Formula	Space group	Case	Theory	Result
tetragonal Ni1 Pd3(001) surface	P4/mmm	Pd-terminated, with Pd and Ni beneath and, on the other side, Pd-terminated, with Ni beneath	DFT (r2SCAN)	averaged surface energy E_surf 1.68 J/m2; average tensile surface stress (τ11 + τ22)/2 1.7 N/m
orthorhombic La2 Mo2 O7(100) surface	Pnnm	La-terminated, with O beneath and, on the other side, O-terminated, with La beneath	DFT (r2SCAN)	averaged surface energy E_surf 1.83 J/m2; average tensile surface stress (τ11 + τ22)/2 -0.8 N/m
orthorhombic Cu2 Sn1 Te3(011) surface	Imm2	Te-terminated, with Sn beneath and, on the other side, Cu-terminated, with Te beneath	r2SCAN+rVV10	averaged surface energy E_surf 0.49 J/m2; average tensile surface stress (τ11 + τ22)/2 0.5 N/m
tetragonal Co1 Ge2 La1 Mn1(001) surface	I-4m2	Ge-terminated, with MnCo beneath and, on the other side, La-terminated, with Ge beneath	DFT (r2SCAN)	averaged surface energy E_surf 1.38 J/m2; average tensile surface stress (τ11 + τ22)/2 0.3 N/m
monoclinic Ba2 O6 Rh1 Sr1(11-1) surface	C2/m	O-terminated, with 2 Ba beneath and, on the other side, O-terminated, with SrRhO2 beneath	DFT (r2SCAN)	averaged surface energy E_surf 0.84 J/m2; average tensile surface stress (τ11 + τ22)/2 0.6 N/m
rhombohedral Rh3 Se8(11-20) surface	R-3	RhSe2-terminated, with Se beneath and, on the other side, Se-terminated, with Se and Rh2Se2 beneath	DFT (r2SCAN)	averaged surface energy E_surf 0.73 J/m2; average tensile surface stress (τ11 + τ22)/2 0.6 N/m
La2MnIr3	R-3m	(10-11) surface, ending in Ir over La and, on the other side, ending in La over MnIr2	DFT (r2SCAN)	averaged surface energy E_surf 1.52 J/m2; average tensile surface stress (τ11 + τ22)/2 2.6 N/m
C6H4Cl2CuN2S	P21/m	(010) surface, ending in Cl over Cu and, on the other side, ending in H over C	r2SCAN+rVV10	averaged surface energy E_surf 0.26 J/m2; empty surface state depth below EC 0.68 eV; average tensile surface stress (τ11 + τ22)/2 0.7 N/m
HfRuP	P-62m	(10-10) surface, ending in Ru over P and, on the other side, ending in HfRuP over Ru	DFT (r2SCAN)	averaged surface energy E_surf 2.18 J/m2; average tensile surface stress (τ11 + τ22)/2 3.1 N/m
La2NiRhGe4	Amm2	(011) surface, ending in La over Ge and Rh and, on the other side, ending in La over Ge and Ni	DFT (r2SCAN)	averaged surface energy E_surf 1.20 J/m2; average tensile surface stress (τ11 + τ22)/2 1.5 N/m
V5W3	Cmmm	(110) surface, ending in 2 V over VW and, on the other side, ending in VW over VW and VW	DFT (r2SCAN)	averaged surface energy E_surf 3.28 J/m2; average tensile surface stress (τ11 + τ22)/2 2.0 N/m
tetragonal Ge1 Rh2 Sc1(101) surface	I4/mmm	Sc-terminated, with Rh beneath and, on the other side, Rh-terminated, with Ge beneath	DFT (r2SCAN)	averaged surface energy E_surf 1.84 J/m2; average tensile surface stress (τ11 + τ22)/2 3.3 N/m
monoclinic Nb1 Ni4 P16(100) surface	C2/c	P-terminated, with P and 2 Ni beneath and, on the other side, terminated by 2 P, with P beneath	DFT (r2SCAN)	averaged surface energy E_surf 0.93 J/m2; average tensile surface stress (τ11 + τ22)/2 2.0 N/m
tetragonal Cu1 Sb2 Ti5(110) surface	I4/mcm	Ti2Sb2-terminated, with 2 Ti beneath and, on the other side, terminated by 2 Ti, with Sb beneath	DFT (r2SCAN)	averaged surface energy E_surf 1.54 J/m2; average tensile surface stress (τ11 + τ22)/2 1.3 N/m
monoclinic Ca3 Mo2 O7(001) surface	Cc	terminated by 1.5 O (out of 2 O), with Ca beneath and, on the other side, terminated by 0.5 O (out of 2 O), with O, O, 2 Ca, O, 2 Mo, 2 O, Ca, 2 O and O beneath	r2SCAN+U	averaged surface energy E_surf 1.28 J/m2; average tensile surface stress (τ11 + τ22)/2 -0.4 N/m
tetragonal Cr2 Si2 Y1(001) surface	I4/mmm	Y-terminated, with Si beneath and, on the other side, Si-terminated, with 2 Cr beneath	DFT (r2SCAN)	averaged surface energy E_surf 2.09 J/m2; average tensile surface stress (τ11 + τ22)/2 -0.5 N/m